Computed values

Hf2ZrTaSi4 [Pmmm], at 12 GPa by GGA-PBEsol => average DOS within approximately ±0.2 eV of the Fermi level 0.487 states/eV per atom